formula  symmetry  system  functional  remark  isotropic ²⁷Al HFCC [MHz]  ²⁷Al dipolar hyperfine coupling b (A∥ = a_iso + 2b) [MHz]
wurtzite aluminum nitride  No. 186  cobalt on the aluminum site, charge -2, spin 1, about C1 symmetry, nucleus: Al with 4 N at 1.88 to 1.89 Å, 5.02 Å from the atom with the most spin  DD-PBE0 on HSE06 geometries  the isotropic part lacks core polarization  2.88  0.36